First-principles data

At the PBEsol on HSE06 geometries level, a hydrogen–oxygen defect pair (Hᵢ–O(P)) in GaP (gallium(III) phosphide) (charge +1, spin 1/2, about Cs symmetry, nucleus: Ga with 1 H at 2.19 Å and 3 P at 2.33 to 2.34 Å, with the most spin) (remark: this charge is never the stable one; the isotropic part lacks core polarization) shows an isotropic ⁶⁹Ga hyperfine coupling a of 546 MHz and an axial ⁶⁹Ga hyperfine coupling b (A∥ = a + 2b) of 84.8 MHz. According to r2SCAN on HSE06 geometries, Zr on Ga's site in zinc-blende GaAs in F-43m (charge 0, spin 1/2, about D2 symmetry, nucleus: Ga with 4 As at 2.44 to 2.46 Å, 4.06 Å from the atom with the most spin, mean of 4 alike) (remark: another electronic state than HSE06's; the isotropic part lacks core polarization; in a test radical the isotropic part was over 25% off the all-electron value) has an isotropic ⁶⁹Ga hyperfine coupling a of 166 MHz and an axial ⁶⁹Ga hyperfine coupling b (A∥ = a + 2b) of 3.62 MHz. At the DD-PBE0 on HSE06 geometries level, a lithium–carbon defect pair (Liᵢ–C(O)) in monoclinic gallium(III) oxide (charge 0, spin 1/2, on the O site with 4 Ga at a mean 2.01 Å, about C1 symmetry, nucleus: Ga with 5 O at 1.92 to 2.12 Å and 1 C at 2.23 Å, 2.23 Å from the atom with the most spin) (remark: this charge is never the stable one; the isotropic part lacks core polarization) shows an isotropic ⁶⁹Ga hyperfine coupling a of 315 MHz and an axial ⁶⁹Ga hyperfine coupling b (A∥ = a + 2b) of 28.7 MHz. According to DD-PBE0 on HSE06 geometries, a fluorine–cadmium defect pair (Fᵢ–Cd(Ga)) in GaN (gallium(III) nitride) (charge -1, spin 1/2, about C1 symmetry, nucleus: Ga with 4 N at 1.94 to 1.96 Å, 1.96 Å from the atom with the most spin) (remark: the isotropic part lacks core polarization) has an isotropic ⁶⁹Ga hyperfine coupling a of -83.2 MHz and an axial ⁶⁹Ga hyperfine coupling b (A∥ = a + 2b) of -1.78 MHz.